First-principles data

Compound & System & Method & Remark & Initial-state contribution to the O 1s binding energy shift from the average over O atoms in the defect-free film [eV] & Initial-state oxygen 1s core-electron binding energy minus that of the same atom without the defect [eV] \\
\hline
am-InGaZnO$_{4}$ & O atom (bonded to 1 In, 1 Ga and 1 Zn; 2.84 Å from the defect) at an O vacancy holding one H (charge -1; as H on metal; the missing O was bonded to 2 In, 1 Ga and 1 Zn; nearest metals In at 1.6 Å, In at 2.0 Å, Zn at 2.2 Å, Ga at 3.3 Å and Ga at 3.4 Å) & r2SCAN & not checked against measurements; a learned potential made the glass; metals trap two of the electrons, and in HSE06 such forms are almost never as stable as charge +1; without the cell's charged background, about 0.2 eV higher per unit of positive charge; with the core hole its sign may differ & 0.09 & 0.11 \\